Computed values

- bare MgO(100), surface Mg atom (bonded to 5 O, and to O of the adsorbate; level with the adsorbate-free surface's top heavy atom; one of 3 alike) beside intact adsorbed W(CO)6, coverage 0.71 per nm²: r²SCAN on r²SCAN+rVV10 geometries Q<sub>Bader</sub> of Mg (ground state) 1.69 e, atoms-in-molecules (AIM) charge on Mg with the core vacancy present and its charge counted 2.29 e, range of initial-state Mg 2p3/2 core-level shifts among like atoms (max − min) 0.06 eV